First-principles data

crystal  space group  theory  result  observed
ordered Ta0.5Nb0.5Bi  Imm2  DFT (PBEsol)  density 12.85 g/cm³; mean distance to the nearest neighbour 2.850 Å; lattice constant a 3.774 Å; lattice constant b 3.832 Å; lattice constant c 12.37 Å; mean distance from the Bi site to its 6 nearest neighbours 2.856 Å  -
TlNaNiF4  I4mm  DFT (PBEsol)  density 5.913 g/cm³; mean distance to the nearest neighbour 2.136 Å; lattice constant a 3.984 Å; lattice constant c 12.81 Å; mean distance from the Tl site to its 9 nearest neighbours 2.830 Å  -
SrSnO2  Cmc21  rVV10  density 5.637 g/cm³; mean distance to the nearest neighbour 2.240 Å; lattice constant a 5.061 Å; lattice constant b 5.218 Å; lattice constant c 10.63 Å; mean distance from the Sr site to its 4 nearest neighbours 2.579 Å  -
VSiC2  P6_3mc  DFT (PBEsol)  density 3.919 g/cm³; mean distance to the nearest neighbour 1.904 Å; lattice constant a 3.104 Å; lattice constant c 10.46 Å; mean distance from the V site to its 4 nearest neighbours 1.954 Å  -
Ga2SbBr  R-3m  DFT (PBEsol)  density 5.693 g/cm³; mean distance to the nearest neighbour 2.856 Å; lattice constant a 4.145 Å; lattice constant c 20.07 Å; mean distance from the Br site to its 6 nearest neighbours 3.066 Å  -
zinc blende magnesium telluride  -  DFT (PBEsol)  density 3.785 g/cm³; mean distance to the nearest neighbour 2.787 Å; lattice constant a 6.436 Å; mean distance from the Mg site to its 4 nearest neighbours 2.787 Å  a = 6.42 Å (zincblende); MgTe (wurtzite, P63mc): density 3.85 g/cm³
R8 silicon  -  DFT (PBE)  density 2.561 g/cm³; mean distance to the nearest neighbour 2.367 Å; lattice constant a 9.441 Å; lattice constant c 5.662 Å; shortest distance from Si to another atom 2.363 Å  Si (diamond type, Fd-3m): density 2.33 g/cm³
ReSSe  P-6m2  PBE+D3(BJ)  density 9.197 g/cm³; mean distance to the nearest neighbour 2.466 Å; lattice constant a 3.168 Å; lattice constant c 12.35 Å; mean distance from the Re site to its 6 nearest neighbours 2.466 Å  -